Fe₃N₂ in #62; r²SCAN; ΔH_f: 0.1 eV atom⁻¹
ScFeCo in Cmcm; PBE; ΔH_f: -0.3 eV atom⁻¹
CaMn₂P₂ in #164; r²SCAN; ΔH_f: -1.0 eV atom⁻¹
NiCrF₆ in #87; r²SCAN+U; ΔH_f: -2.5 eV atom⁻¹
Ag₃VO₄ in #160; r²SCAN+rVV10; ΔH_f: -1.2 eV atom⁻¹
BaCo₂F₆ in #59; r²SCAN; ΔH_f: -2.9 eV atom⁻¹
V₃PtC in #221; r²SCAN; ΔH_f: -0.5 eV atom⁻¹
MgBe₂N₂ in #164; r²SCAN; ΔH_f: -1.2 eV atom⁻¹
RbNi4O8 in P21/m; r²SCAN+rVV10; ΔH_f: -1.1 eV atom⁻¹
KAuSe in #63; HSE06+D3; ΔH_f: -0.8 eV atom⁻¹
BaLa₂NiO₅ in #127; PBE; ΔH_f: -2.7 eV atom⁻¹
Cr₂TaO₆ in #136; r²SCAN+U+rVV10; ΔH_f: -2.6 eV atom⁻¹
NaNdVO₄ in #113; r²SCAN+U; ΔH_f: -2.9 eV atom⁻¹
Ti₂MoCo₉ in #160; r²SCAN; ΔH_f: 0.0 eV atom⁻¹
LaTl₂ in #74; r²SCAN; ΔH_f: -0.4 eV atom⁻¹
C₃H₄OSe in #2; r²SCAN+rVV10; ΔH_f: -0.1 eV atom⁻¹
PdBi in I41/amd; r²SCAN; ΔH_f: -0.2 eV atom⁻¹
Rb2Pd7As4 in R-3m; PBEsol; ΔH_f: -0.4 eV atom⁻¹
YRh₃C in #221; r²SCAN; ΔH_f: -0.5 eV atom⁻¹
Sr2Pd9Al8 in R-3m; PBE; ΔH_f: -0.7 eV atom⁻¹
K₂LaBiTe₄ in #10; HSE06; ΔH_f: -1.2 eV atom⁻¹
RbNaS in P4/nmm; PBE; ΔH_f: -1.1 eV atom⁻¹
Y₅Cd₄ in #139; r²SCAN; ΔH_f: -0.3 eV atom⁻¹
K₃Fe₂Si₂O₈ in #81; PBE; ΔH_f: -2.0 eV atom⁻¹